Ca2NiFeO4 in I4/mmm by r2SCAN → magnetic moment per atom 0.55 μB per atom
LiBi2SbO6 in R3 by r²SCANh → magnetic moment per atom 0.00 μB per atom
TiCoSi in Pnma by r2SCAN → magnetic moment per atom 0.28 μB per atom
NaWN2 in P63/mmc by r2SCAN → magnetic moment per atom 0.00 μB per atom
TlCdBr3 in Pnma by PBE → magnetic moment per atom 0.00 μB per atom
KMg4N3 in P4/mmm by r2SCAN → magnetic moment per atom 0.00 μB per atom
RhI3 in C2/m by r²SCAN+rVV10 → magnetic moment per atom 0.00 μB per atom
Tl2PtS2 in Immm by r²SCAN+rVV10 → magnetic moment per atom 0.00 μB per atom
TaMnCo2Sb2 in I-42d by PBE → magnetic moment per atom 0.67 μB per atom
K2PtAs2 in Cmcm by r²SCAN+rVV10 → magnetic moment per atom 0.00 μB per atom
LiIrAs in P4/nmm by r2SCAN → magnetic moment per atom 0.00 μB per atom
Li3PtTl in R3m by PBEsol → magnetic moment per atom 0.00 μB per atom
CsAgCl2 in P4/nmm by HSEsol → magnetic moment per atom 0.00 μB per atom
Fe2(NH3)2O3 in P-1 by r²SCAN+rVV10 → magnetic moment per atom 0.00 μB per atom
Mn4FeIr5 in P4/m by r2SCAN → magnetic moment per atom 0.00 μB per atom
NpGa2 in P63/mmc by r2SCAN → magnetic moment per atom 0.00 μB per atom
La2EuS2F4 in I4/mmm by r2SCAN (remark: the magnetic order is undecided) → magnetic moment per atom 0.76 μB per atom
K2NiO3 in C2/c by r²SCAN+U → magnetic moment per atom 0.00 μB per atom
U3SnN in Pm-3m by r2SCAN → magnetic moment per atom 1.99 μB per atom
BN in Fmm2 by r2SCAN → magnetic moment per atom 0.00 μB per atom
NaTmYb2O4 in Cmmm by r2SCAN (remark: 4f moments left out) → magnetic moment per atom 0.00 μB per atom
SiClF3 in R3m by r²SCAN+D4 → magnetic moment per atom 0.00 μB per atom
Bi2CdSe4 in R-3m by r²SCAN+rVV10 → magnetic moment per atom 0.00 μB per atom
CsInTe2 in I4/mcm by r2SCAN → magnetic moment per atom 0.00 μB per atom
Nb4BeB3 in Pmm2 by r2SCAN → magnetic moment per atom 0.00 μB per atom
(H3O)Cl3·H2O in Pc by r2SCAN → magnetic moment per atom 0.00 μB per atom
Mn2CoPd4 in P2/m by r2SCAN (remark: the magnetic order is undecided) → magnetic moment per atom 1.25 μB per atom
ZrNBr in R-3m by r²SCAN+rVV10 → magnetic moment per atom 0.00 μB per atom
FePdTeO6 in P312 by r²SCAN+U → magnetic moment per atom 0.00 μB per atom
SrRh2Ge in R-3m by r2SCAN → magnetic moment per atom 0.00 μB per atom
LaCrThN4 in I4mm by r2SCAN (remark: the magnetic order is undecided) → magnetic moment per atom 0.00 μB per atom
CuCoO2 delafossite by r2SCAN → magnetic moment per atom 0.00 μB per atom